DFT results

With r2SCAN ΔSCF on r2SCAN+rVV10 geometries, we obtain for an O atom (bonded to C; O-C 1.15 Å; one of 2 alike) of intact adsorbed Co(CO)3(NO) on adsorbate-free Si(100) with buckled Si-Si dimers in a p(2×2) arrangement (coverage 0.85 per nm²) (remark: not checked against measurements) an initial-state component of the O 1s binding energy shift with respect to O bound to C in gaseous Co(CO)₃(NO) of -0.07 eV.
Calculations on an Ir interstitial defect in 4H-silicon carbide (P6₃mc) (net spin 0 μB at charge +1 and 1 μB at charge 0) with r²SCAN (remark: such energies were too low in their lab check) yield an Eem for electron capture at q = +1 (vertical, if radiative) of 0.72 eV, a vertical excitation energy from the defect level to the CBM, initial charge state 0 of 1.95 eV, a vertical emission energy for radiative capture of a hole by the defect in charge state 0 of 0.66 eV and a vertical photoionisation energy for hole release from charge state +1 of 1.89 eV.
With ωB97X-D3(BJ), we obtain for gaseous SiF3(OMe) (name: trifluoro(methoxy)silane) a distance between the central Si atom and a coordinating F atom of 1.580 Å, a Si–O distance of 1.600 Å, a minimum F-Si-F angle of 107 degrees, a maximum F-Si-F angle of 109 degrees, a smallest F–Si–O bond angle of 109 degrees and a widest F–Si–O angle of 112 degrees.
With LAK on r2SCAN geometries, we obtain for a Ga atom (bonded to 4 O; 3.28 Å from the defect) at an O vacancy holding one H (charge +1; as H on metal; the missing O was bonded to 2 In and 1 Ga; nearest metals Ga at 1.8 Å, In at 2.3 Å, In at 2.7 Å, Zn at 3.2 Å and In at 3.5 Å) in low-density amorphous structure of InGaZnO₄ at 4.75 grams per cubic centimetre (remark: such values missed their lab check; a learned potential made the glass; the sign means little, as η is near 1) a nuclear quadrupole coupling constant C_Q of ⁷¹Ga of -20.5 MHz.
Calculations on an O atom (bonded to 1 In, 2 Ga and 1 Zn; 3.56 Å from the defect) at interstitial H (charge +1; as a hydroxyl; nearest metals Ga at 2.4 Å, Zn at 2.5 Å, Ga at 3.2 Å, In at 3.3 Å and In at 3.6 Å) in In-Ga-Zn oxide (amorphous, 1:1:2 metal atomic ratio) with HSE06 on r2SCAN geometries (remark: such values missed their lab check; a learned potential made the glass) yield a ¹⁷O quadrupolar coupling constant C_Q of 2.32 MHz.
With PBE0-D3(BJ), we obtain for the gas-phase reaction In(NEt2)3 + H2O → In(NEt2)2(OH) + HNEt2 an imaginary frequency of the transition state (absolute value) of 565 cm^-1, a breaking O-H bond length in the transition state of 1.122 Å, a breaking In-N bond length in the transition state of 2.171 Å, a N-H distance of the forming bond at the TS of 1.429 Å and an In-O distance of the forming bond at the TS of 2.282 Å.
With r²SCAN, we obtain for an O atom (bonded to 3 In and 1 Ga; 2.89 Å from the defect) at interstitial H (charge +1; as a hydroxyl; nearest metals Ga at 2.4 Å, Ga at 2.7 Å, In at 2.7 Å, Zn at 2.8 Å and Ga at 2.9 Å) in In-Ga-Zn oxide (amorphous, 2:3:1 metal atomic ratio) (remark: not checked against measurements; a learned potential made the glass; without the cell's charged background, about 0.2 eV higher per unit of positive charge; with the core hole its sign may differ) an initial-state O 1s binding energy relative to the average for oxygen in the defect-free film of 0.27 eV and an initial-state ΔBE(O 1s) vs. the same atom without the defect of 0.21 eV.
With optB88-vdW//r2SCAN+rVV10, we obtain for the reaction O-[C3H9Si]* + Hf(NEtMe)4 → O-Hf(NEtMe)3* + [C3H9Si]NEtMe (Hf(NEtMe)4 = tetrakis(ethylmethylamido)hafnium) at a full inhibitor layer of (dimethylamino)trimethylsilane (bound by SiMe3(NMe2) + H* → SiC3H9* + C2H7N; 2.5 per nm²), less one molecule per cell, on amorphous HfO2 with 6.7 OH per nm² (1.19 nm² cell) (remark: not checked against measurements; crowded by its periodic images; one patch of a glass that a learned potential made; other bonds change too) an activation barrier relative to the adsorbed state of 1.35 eV.
Calculations on F on O's site next to interstitial H in HfZrO4 (Pc) (polar orthorhombic phase, Hf and Zr in alternate (001) planes, charge -1, spin 1/2, on the O site with 1 Hf and 2 Zr at a mean 2.11 Å, about C1 symmetry, nucleus: F with 2 Hf at 2.08 to 2.68 Å, 1 H at 2.10 Å, 2 Zr at 2.15 to 2.50 Å and 1 O at 2.38 Å, part of the defect, 2.15 Å from the atom with the most spin) with DD-PBE0 on HSE06 geometries (remark: this charge is never the stable one) yield a Fermi contact hyperfine constant for ¹⁹F of 30.8 MHz, an anisotropic ¹⁹F hyperfine constant b (A∥ = a + 2b) of 22.2 MHz and a local spin population from Voronoi analysis of 0.042 electrons.
Calculations on LaMgSi₂ (I4₁/amd) (r2SCAN structure) with HSE06 yield an average Fermi velocity of 7.41 ×10⁵ m/s.
With rev-vdW-DF2, we obtain for an ordered monolayer of the amine C10H6F17N (R-NH2 → RNH2*, R = 1H,1H,2H,2H-perfluorodecyl) on bare Cu(111) (3.04 molecules per nm², 1 per cell) (remark: this kind of calculation missed its lab check; such tilts were far too large) a tilt angle of the tails relative to the surface normal of 45 degrees.
Calculations on the reaction O-H* + SiH3(NiPr2) → O-SiH3* + HNiPr2 (first ligand exchange) on OH-covered a-SiO₂ with 4.1 OH nm⁻² (1.45 nm² cell) with rev-vdW-DF2//r2SCAN+rVV10 (remark: not checked against measurements; one patch of a glass that a learned potential made; the reference surface relaxed to a lower form) yield an adsorption energy prior to reaction, negative for binding of -1.06 eV, an E_rxn (separated products vs. separated reactants) of -0.66 eV, an E(separated products, best site found) − E(separated reactants) of -0.79 eV, an energy change from separated reactants to products still adsorbed on the surface of -1.09 eV and an energy required to desorb the gaseous product of 0.43 eV.
With RPBE//rev-vdW-DF2, we obtain for adsorbed H atom on Si-precovered Mo(110), Si precoverage 14.3 × 10¹⁴ cm⁻² (1.12 nm² cell) (remark: the same calculation in rev-vdW-DF2 missed its lab check on clean surfaces) a formation energy with H₂(g) as the reference state of -0.21 eV and a ΔΔE_ads vs. clean surface (positive = weaker binding) of 0.37 eV.
Calculations on the gas-phase ion-pair formation e⁻ + PMe → P⁻ + CH3⁺ + e⁻ with r2SCAN-D4//ωB97X-D3(BJ) (remark: not checked against measurements) yield a thermochemical threshold at 0 K of 12.06 eV.
With r2SCAN on r2SCAN+rVV10 geometries, we obtain for a C atom (bonded to H, 2 C and Ru; one of 7 alike) of intact adsorbed Ru(EtCp)2 on Ru(0001) with a quarter monolayer of atomic oxygen adsorbed at hcp hollows in a (2×2) arrangement (coverage 0.99 per nm²) a Q_Bader of C (ground state) of -0.16 e and a full span of initial-state C 1s XPS shifts within the set of like atoms (highest − lowest) of 0.12 eV.
Calculations on the reaction tmeda* → CH3N(CH3)CH2CHN(CH3)CH3* + H* on Co(0001) (tmeda: tetramethylethylenediamine) with harmonic transition-state theory on optB88-vdW//rev-vdW-DF2 (remark: the same calculation in rev-vdW-DF2 missed its lab check on barriers) yield a lg(k_fwd/s⁻¹) at 200 °C of 8.1, a lg(k_fwd/s⁻¹) at 300 °C of 9.1, a lg(k_fwd/s⁻¹) at 400 °C of 9.9, a log10 of the site-normalized backward rate constant in s⁻¹ at unit coverages, 300 °C of 7.1 and a log10 of the reaction probability per gas-surface collision at 300 °C of 0.0.
With ωB97M-V/SMD//B3LYP-D4 with no outer waters and a literature proton hydration energy, we obtain for the aqueous-phase deprotonation reaction [Ru(C₄H₅O₆)(H₂O)₄]²⁺ → [Ru(C₄H₄O₆)(H₂O)₄]⁺ + H⁺ (ligand, in any protonation state: L-tartrate) (remark: this method missed its lab check; the method's mean absolute error on like measurements is 4.1 log units) an acid dissociation exponent at 25 °C of -6.9 and a standard molar Gibbs energy of reaction at 25 °C of -39.6 kJ mol⁻¹.
With PBE0-D3(BJ)//ωB97X-D3(BJ), we obtain for the gas-phase reaction HCl + Si(OH)3(Si(OH)3) → SiH(OH)3 + SiCl(OH)3 (second reactant: a molecular model of an oxygen vacancy, which is an Si-Si bond; surface modeled: silica) (remark: not checked against measurements) an activation enthalpy at 298 K relative to the separated reactants on the singlet surface of 62.1 kJ mol⁻¹.
With PBE0-D3(BJ)//ωB97X-D3(BJ), we obtain for F-atom loss on electron ionization of gaseous RhF₃ (products: RhF₂⁺ + F + 2 e⁻) (remark: not checked against measurements) a thermochemical threshold at 0 K of 13.21 eV.
Calculations on anatase TiO₂ co-doped with 2 Ga substituting for Ti and 2 interstitial Li per 8 formula units (lowest arrangement found, stress-free) with HSE06 on r2SCAN+rVV10 geometries (remark: the same calculation in r2SCAN+rVV10 missed its lab check; functionals give different forms of the rutile cell; these methods wrongly put other TiO2 phases below rutile) yield a total energy with respect to the rutile phase of -68.0 meV per formula unit.
Calculations on N-doped tetragonal (P42/nmc) HfO₂ with N on 6.25% of anion sites and charge-compensating O vacancies on 3.12% of O sites (stress-free, Hf32O58N4 cell) with LDA (remark: not checked against measurements; the tetragonal cell is distorted, and is tetragonal only on average) yield a computed electronic band gap (counting any defect levels) of 3.7 eV.
Calculations on a single F-for-O substitution in an amorphous oxide with cation composition In:Ga:Zn = 3:1:1 (at an O site originally bonded to Zn at 2.07 Å, In at 2.12 Å, In at 2.16 Å, In at 2.22 Å, Fermi level at the conduction band minimum, against ½F2 and ½O2) with DD-PBE0 (remark: a learned potential made the glass; not checked against measurements; one site in one model) yield a ΔEf (charge +1) of -0.54 eV.
Calculations on ordered Ge-for-Al substitution (1 per 8 Al sites) in aluminum nitride (P6₃mc) (wurtzite structure, neutral Al7GeN8 cell of symmetry P3m1, in tension along [0001], other stresses relaxed) with r²SCAN (remark: run without spin, though a magnetic state lies lower at the highest stress) yield a transverse strain ε⊥ orthogonal to [21̄1̄0] and the load under an applied tensile strain of 1% of -0.3 %, a transverse strain ε⊥ orthogonal to [21̄1̄0] and the load under an applied tensile strain of 2.5% of -0.6 %, a transverse strain ε⊥ orthogonal to [21̄1̄0] and the load under an applied tensile strain of 5% of -1.1 %, a transverse strain ε⊥ orthogonal to [21̄1̄0] and the load under an applied tensile strain of 7.5% of -1.4 %, a transverse strain ε⊥ orthogonal to [21̄1̄0] and the load under an applied tensile strain of 10% of -1.6 % and a transverse strain ε⊥ orthogonal to [21̄1̄0] and the load under an applied tensile strain of 12.5% of -1.8 %.
Calculations on Ga substituted for one Mo atom 2.3 Å beneath the Mo/Si-terminated tetragonal MoSi₂(110) surface with BEEF-vdW on rescaled rev-vdW-DF2 geometries (remark: the same calculation in rev-vdW-DF2 missed its lab check on pure metals) yield a formation energy of substitutional Ga at the Mo site relative to GaH₃(g) − 3/2 H₂(g) and Mo(s) of 2.34 eV and a segregation energy E_seg with respect to the same type of site at a depth of 4.6 Å (negative if this site is favoured) of -0.55 eV.